DFT results

| formula | symmetry | case | method | remark | result |
|---|---|---|---|---|---|
| Si2N2O | Cmc21 | (110) surface, 4.7 Å film | r²SCAN | - | electron affinity 3.0 eV |
| monoclinic VCrP2Se8 | C2, no. 5 | - | r²SCAN+rVV10 | - | net moment 0.4 μB per atom |
| orthorhombic CoNiGe2 (010) | Pmc2_1, no. 26 | 17.6 Å thin film | PET-OMAD-S (machine-learned potential) | - | surface energy 2.1 J/m² |
| tetragonal CaN2 (100) | I4/mmm, no. 139 | 8.9 Å thin film | GGA-PBEsol | - | work function 2.6 eV |
| orthorhombic Y3TaO7 | Cmcm, no. 63 | - | GGA-PBEsol | - | calculated band gap 3.4 eV |
| 2H-LiNbS2 (11-20) | - | 8.4 Å thin film | GGA-PBEsol | doubtful: the gap is so narrow that the bands may be crossed or inverted | calculated band gap 0.1 eV |
| TiNiGe | Pnma | (100) surface, 12.4 Å film | GGA-PBEsol | - | work function 3.0 eV |
| ScAlO3 | R-3 | - | LDA | - | calculated smallest direct gap 4.540 eV |
| trigonal Ga2AlPAs2 (11-20) | P3m1, no. 156 | 8.0 Å thin film | r²SCAN | - | calculated smallest direct gap 1.808 eV |
| orthorhombic IrSbS | Pmn2_1, no. 31 | chlorine replacing sulfur (Cl_{S}), substitution level 1/8 | optB88-vdW | doubtful: it includes the strain energy of another functional's geometry | substitution energy 1.3 eV |
| rhombohedral Al2O3 (11-20) | R-3, no. 148 | 7.2 Å thin film | GGA-PBEsol | - | ionization potential 7.3 eV |
| orthorhombic InGaAlSb3 (100) | Imm2, no. 44 | 11.1 Å thin film | GGA-PBE | doubtful: it includes the strain energy of another functional's geometry | surface energy 0.4 J/m² |
| WC-type MoP | - | - | LDA | doubtful: it includes the strain energy of another functional's geometry | energy of formation -0.8 eV per atom |
| rutile GeO2 | P42/mnm | (001) surface, 4.3 Å film | GGA-PBEsol | - | electron affinity 6.3 eV |
| SnSi2Ge3 | P3m1 | (11-20) surface, 6.1 Å film, hydrogen-capped | r²SCAN | - | electron affinity 3.1 eV |
| Ag2Ni3Sn2 | C2/m | - | PET-OMat-S (machine-learned potential) | - | lowest optical phonon at the zone centre (negative if imaginary) 47.38 cm⁻¹ |